DFT results

Within r²SCAN with HSE06 band edges, a Mg_In center in tetragonal SnIn2ZnP4 (I-42m, no. 121) (at the chemical potential limit most favorable to the defect) is found to have an energy of defect formation with the Fermi level at the gap centre of 0.46 eV.

The (11-21) surface of Fe2P-type Pt2Ge (P-62m, no. 189) (2 Ge termination above 2 Pt and, on the other side, Ge termination above Pt) was studied in r2SCAN meta-GGA, where its surface energy γ̄ (mean of top and bottom surfaces) equals 1.22 J/m² and its directionally averaged mean tensile surface stress f equals 3.2 N/m.